DFT results

According to r2SCAN meta-GGA, TiAgCuAl (P4mm) (remark: doubtful) has an e-ph coupling constant of 0.346. At the DFT (PBEsol) level, B2 AlCo (10 GPa) shows an e-ph coupling constant of 0.059 and an average distance an electron travels between collisions at 300 K of 72.30 nm.